Computed values

BeZn2Te3 (space group Imm2, #44), (100)-oriented surface, 6.3 Å film
functional: HSE06
calculated direct band gap: 2.657 eV

CdInSbS (space group R3m, #160), (11-20)-oriented surface, 6.6 Å film
functional: TM
calculated direct band gap: 1.300 eV

GeSi5 (space group Pmn2_1, #31), (010)-oriented surface, 11.6 Å film, hydrogen-capped
functional: LDA
calculated direct band gap: 0.850 eV

Ca3SeC3 (space group P-6m2, #187), (11-20)-oriented surface, 4.0 Å film
functional: HSE06
calculated direct band gap: 1.516 eV

AgZnAsO4 (space group I-4, #82)
functional: HISS+SOC
calculated direct band gap: 4.278 eV

KGeF3, (100) slab, about 14 Å thick (on the ordered crystal's own axes)
functional: PBEsol
calculated direct band gap: 3.465 eV

AgInSeTe (space group Cc, #9), (010)-oriented surface, 13.3 Å film
functional: HSE06
calculated direct band gap: 1.604 eV

LaH2I (space group R-3m, #166), two-dimensional (2D) nanosheet, 1 layer
functional: rVV10
calculated direct band gap: 2.648 eV

Ca2RuH6 (space group Fm-3m, #225), (111)-oriented surface, 16.4 Å film
functional: GW (G0W0 from r²SCAN)
calculated direct band gap: 4.157 eV

Pb2SnSTe2 (space group P3m1, #156), (11-20)-oriented surface, 11.0 Å film
functional: HISS
calculated direct band gap: 1.414 eV

KAlTi2O6 (space group C2/c, #15), (100)-oriented surface, 8.4 Å film
functional: HSE06
calculated direct band gap: 2.416 eV

ScAl5N6 (space group P31m, #157), (10-10)-oriented surface, 14.3 Å film
functional: r2SCAN
calculated direct band gap: 3.639 eV